* gaseous SiF2BrI, name: bromodifluoroiodosilane: r2SCAN-D4//ωB97X-D3(BJ) (remark: this method's mean absolute error is over its lab check's limit) vertical IE 10.12 eV
* gaseous Sc(MeCp)3, name: tris(methylcyclopentadienyl)scandium: r2SCAN-D4//ωB97X-D3(BJ) (remark: not checked against measurements) vertical IE 6.32 eV, first adiabatic ionization energy 6.23 eV, vertical EA 0.30 eV, adiabatic electron affinity 0.59 eV, anion vertical electron detachment energy (VEDE) 0.57 eV
* gaseous WOF2, name: difluorooxotungsten: CCSD(T)//ωB97X-D3(BJ) (remark: not checked against measurements) vertical IE 9.35 eV, first adiabatic ionization energy 9.27 eV, vertical EA 1.18 eV, adiabatic electron affinity 1.52 eV, anion vertical electron detachment energy (VEDE) 1.92 eV
* gaseous n-Si4H10, name: tetrasilane: B2GP-PLYP-D3(BJ)//ωB97X-D3(BJ) vertical IE 9.68 eV, first adiabatic ionization energy 8.71 eV, adiabatic electron affinity 0.01 eV
* gaseous In(iPr)2, name: diisopropylindium: B2GP-PLYP-D3(BJ)//ωB97X-D3(BJ) (remark: not checked against measurements) vertical IE 6.31 eV, first adiabatic ionization energy 5.51 eV, vertical EA 0.88 eV, adiabatic electron affinity 1.35 eV, anion vertical electron detachment energy (VEDE) 1.56 eV
* gaseous LaCl2Br, name: bromodichlorolanthanum: B2GP-PLYP-D3(BJ)//ωB97X-D3(BJ) vertical IE 10.58 eV
* gaseous MgMe(NH2), name: amido(methyl)magnesium: PBE0-D3(BJ)//ωB97X-D3(BJ) (remark: not checked against measurements) vertical IE 8.50 eV, first adiabatic ionization energy 8.28 eV
* gaseous NiF3, name: nickel trifluoride: ωB97M-V//ωB97X-D3(BJ) (remark: not checked against measurements; unsure, as CCSD(T) disagrees; the double hybrid and the other functionals disagree; not a one-electron transition, so may not be a spectrum's first strong band) vertical IE 13.65 eV
* gaseous HfBr, name: hafnium monobromide: r2SCAN-D4//ωB97X-D3(BJ) (remark: not checked against measurements; includes a large, rough spin-orbit shift) vertical IE 6.86 eV, first adiabatic ionization energy 6.75 eV
* gaseous SnOBr2, name: dibromooxotin: B2GP-PLYP-D3(BJ)//ωB97X-D3(BJ) (remark: not checked against measurements) vertical IE 10.13 eV, first adiabatic ionization energy 9.68 eV, vertical EA 1.75 eV, adiabatic electron affinity 2.75 eV, anion vertical electron detachment energy (VEDE) 4.08 eV
* gaseous RhH(chd), name: (1,3-cyclohexadiene)hydridorhodium: r2SCAN-D4//ωB97X-D3(BJ) (remark: not checked against measurements) vertical IE 7.33 eV, adiabatic ionisation energy to the rearranged cation 6.65 eV, vertical EA 0.49 eV, adiabatic electron affinity 0.80 eV, anion vertical electron detachment energy (VEDE) 0.96 eV
* gaseous SbCl2I, name: dichloroiodoantimony: CCSD(T)//ωB97X-D3(BJ) (remark: not checked against measurements) vertical IE 9.74 eV, first adiabatic ionization energy 9.63 eV, adiabatic electron affinity 1.97 eV